At the rVV10 level, C16H6S6 in C2/c (at p = 6 GPa) (remark: without LO-TO splitting) shows a maximum zone-center phonon frequency (no LO-TO splitting) of 3211 cm-1.
According to PET-MAD-S 1.6 (machine-learned potential), BiAgCa2S4 in P2/m (remark: without LO-TO splitting) has a maximum zone-center phonon frequency (no LO-TO splitting) of 278 cm-1.
According to rev-vdW-DF2, MoAg2Te4 in I-42m (remark: without LO-TO splitting) has a maximum zone-center phonon frequency (no LO-TO splitting) of 255 cm-1.
At the GGA-PBEsol level, AuKTeSe2 in C2/c (remark: without LO-TO splitting) shows a maximum zone-center phonon frequency (no LO-TO splitting) of 230 cm-1.
According to r²SCAN, UTlF6 in R-3 (remark: doubtful; without LO-TO splitting) has a maximum zone-center phonon frequency (no LO-TO splitting) of 590 cm-1.
At the Stillinger-Weber (force field) level, Hg6S5Se in C222 (remark: without LO-TO splitting) shows a maximum zone-center phonon frequency (no LO-TO splitting) of 346 cm-1.
At the r²SCAN level, PbAu2Gd in Fm-3m (remark: without LO-TO splitting) shows a maximum zone-center phonon frequency (no LO-TO splitting) of 100 cm-1.
At the SevenNet-l3i5 (machine-learned potential) level, KLi3Ta4O12 in Im-3 (remark: without LO-TO splitting) shows a maximum zone-center phonon frequency (no LO-TO splitting) of 860 cm-1.
At the PET-OMat-S (machine-learned potential) level, LiUFe4As4 in Cmmm (remark: without LO-TO splitting) shows a maximum zone-center phonon frequency (no LO-TO splitting) of 333 cm-1.
At the HSE06+D3(BJ) level, C2As2F12N2Te4 in P21/c (remark: without LO-TO splitting) shows a maximum zone-center phonon frequency (no LO-TO splitting) of 2458 cm-1.
At the PET-OMat-S (machine-learned potential) level, ScAgZrSe4 in Imma (remark: without LO-TO splitting) shows a maximum zone-center phonon frequency (no LO-TO splitting) of 267 cm-1.
According to PET-MAD-S 1.6 (machine-learned potential), Na2ScAsSe2S2 in P2/m (remark: without LO-TO splitting) has a maximum zone-center phonon frequency (no LO-TO splitting) of 297 cm-1.
At the MACE-MPA-0 (machine-learned potential) level, Pt6InAl in P4/mmm (remark: without LO-TO splitting) shows a maximum zone-center phonon frequency (no LO-TO splitting) of 224 cm-1.
According to MACE-MPA-0 (machine-learned potential), Ta3Nb5N8 in P-6m2 (P-6m2 order with 19% unlike pairs) (remark: without LO-TO splitting) has a maximum zone-center phonon frequency (no LO-TO splitting) of 568 cm-1.
According to rVV10, HfNbZrS6 in R3 (remark: without LO-TO splitting) has a maximum zone-center phonon frequency (no LO-TO splitting) of 330 cm-1.
According to PET-MAD-S 1.6 (machine-learned potential), AgSrSb in P-6m2 (remark: without LO-TO splitting) has a maximum zone-center phonon frequency (no LO-TO splitting) of 159 cm-1.
According to GGA-PBEsol, cubic Laves phase Ni2Sc (remark: without LO-TO splitting) has a maximum zone-center phonon frequency (no LO-TO splitting) of 342 cm-1.
At the PET-OMAD-S (machine-learned potential) level, NiCs2TeO6 in P-3m1 (remark: without LO-TO splitting) shows a maximum zone-center phonon frequency (no LO-TO splitting) of 702 cm-1.
According to LDA, FeRh4Zn2Sn in P4/mmm (remark: without LO-TO splitting) has a maximum zone-center phonon frequency (no LO-TO splitting) of 258 cm-1.
At the MACE-MPA-0 (machine-learned potential) level, ErPSe4 in I41/amd (remark: doubtful: it relaxed to a cell whose proportions differ from the given one's by over 8%; without LO-TO splitting) shows a maximum zone-center phonon frequency (no LO-TO splitting) of 355 cm-1.
At the PET-MAD-S 1.6 (machine-learned potential) level, ZnGeF6 in P-31c (remark: without LO-TO splitting) shows a maximum zone-center phonon frequency (no LO-TO splitting) of 677 cm-1.
At the SevenNet-l3i5 (machine-learned potential) level, TiZrAl4O10 in Amm2 (remark: without LO-TO splitting) shows a maximum zone-center phonon frequency (no LO-TO splitting) of 843 cm-1.
At the MACE-MPA-0 (machine-learned potential) level, Hf3SiO in Cmcm (remark: without LO-TO splitting) shows a maximum zone-center phonon frequency (no LO-TO splitting) of 362 cm-1.
According to SevenNet-0 (machine-learned potential), AuCoCaSi2 in I-4m2 (remark: without LO-TO splitting) has a maximum zone-center phonon frequency (no LO-TO splitting) of 363 cm-1.
According to SG4, IrLi2CuH6 in P-3m1 (remark: without LO-TO splitting) has a maximum zone-center phonon frequency (no LO-TO splitting) of 2013 cm-1.
According to optPBE-vdW, Ga2Mg2O2Se3 in P-3m1 (remark: without LO-TO splitting) has a maximum zone-center phonon frequency (no LO-TO splitting) of 677 cm-1.
According to MEAM (force field), Ni7Fe6Co in P4/mmm (remark: without LO-TO splitting) has a maximum zone-center phonon frequency (no LO-TO splitting) of 288 cm-1.
At the PET-OMat-S (machine-learned potential) level, Mn7Ge in Fm-3m (remark: without LO-TO splitting) shows a maximum zone-center phonon frequency (no LO-TO splitting) of 287 cm-1.
According to GGA-PBEsol, Al6Co5 in Immm (remark: without LO-TO splitting) has a maximum zone-center phonon frequency (no LO-TO splitting) of 405 cm-1.
According to GGA-PBEsol, BiNb2N6 in C2/m (remark: without LO-TO splitting) has a maximum zone-center phonon frequency (no LO-TO splitting) of 702 cm-1.
According to MACE-MPA-0 (machine-learned potential), PtGaV6 in Pm-3 (remark: without LO-TO splitting) has a maximum zone-center phonon frequency (no LO-TO splitting) of 191 cm-1.
According to PET-MAD-S 1.6 (machine-learned potential), W2Zr5 in R-3m (remark: without LO-TO splitting) has a maximum zone-center phonon frequency (no LO-TO splitting) of 186 cm-1.